Compound  Symmetry  Method  Calculated band gap [eV]
CsKPbCl6  P312  HSE06  3.0